Computed values

We ran HSE06 hybrid DFT on the $\mathrm{F_{O}}$-$\mathrm{Al_{Si}}$ complex in quartz (silicon dioxide) [P3$_{2}$21] (charge -1, spin 1/2, about C1 symmetry, nucleus: F with 1 Al at 1.76 Å, part of the defect, 2.08 Å from the atom with the most spin) (remark: this charge is never the stable one) and found that its spin-up minus spin-down electron count in the atom's Voronoi cell is 0.139 electrons, its s-projected spin magnetization within the atom's PAW sphere is 0.010 electrons and its p-orbital spin population in the atom's PAW sphere is 0.089 electrons.